Simulation summary

formula & symmetry & theory & density of states within about 0.4 eV of the Fermi level [states/eV per atom] \\
\hline
Ga$_2$NAs & Pmn2$_1$, No. 31 & r2SCAN meta-GGA & 0.071 \\
Mo3Ag & P2/m & DFT-LDA & 0.785 \\